Calculated properties

[PBEsol on r2SCAN+rVV10 geometries] isolated slab with 8 metal-atom layers built from bulk P21/c Hf0.5Zr0.5O2 in the (110) orientation, interleaved Hf and Zr planes, top and bottom surfaces each with 5 H2O adsorbed per 38 Å² cell (remark: not checked against measurements; some molecules are loosely bound and turn easily; sensitive to the arrangement of H): magnitude of the difference between its faces' vacuum levels = 0.23 eV
[r2SCAN on r2SCAN+rVV10 geometries] a free-standing (101) film of 5 cation layers cut from tetragonal (P42/nmc) ZrO2, indexed on a 3.6 × 3.6 × 5.2 Å cell, with 3 NH3 taken up on each face per 45 Å² cell (remark: not checked against measurements; it may have no barrier to the lower form; sensitive to the arrangement of H; only metastable): magnitude of the difference between its faces' vacuum levels = 0.00 eV
[r2SCAN+rVV10] a free-standing (100) film of 6 cation layers cut from monoclinic (P21/c) HfO2, with 4 H2O taken up on each face per 27 Å² cell (remark: not checked against measurements; some molecules are loosely bound and turn easily; sensitive to the arrangement of H): magnitude of the difference between its faces' vacuum levels = 0.01 eV, change in ionisation energy from the bare film (from the bulk band edge, mean of both faces) = -0.21 eV
[r2SCAN on r2SCAN+rVV10 geometries] a free-standing (001) film of 10 cation layers cut from rutile (P42/mnm) TiO2, 2×2 cell, with 4 NH3 taken up on each face per 84 Å² cell (remark: not checked against measurements; sensitive to the arrangement of H): magnitude of the difference between its faces' vacuum levels = 0.01 eV